At the DFT-r2SCAN level, C15 Pd2Sr shows an E_form of -0.67 eV/atom.
According to DFT-PBE, rhombohedral ordered Sn1.5Ge1.5As4 (R3) (uniaxially strained by -3% along [0001]) has an E(ε) − E(0) of 4.848 meV atom⁻¹ and a uniaxial stress (+ tensile, − compressive) of -1.778 GPa.
At the PBE+U level, cubic strontium titanium trioxide (Pm-3m) (uniaxially strained by -0.8% along [111]) shows an E(ε) − E(0) of 0.738 meV atom⁻¹ and a uniaxial stress (+ tensile, − compressive) of -2.372 GPa.
According to CHGNet 0.3.0 (machine-learned potential), SiPbN2F2 (Cmmm) has a V/N of 12.4 Å³ per atom.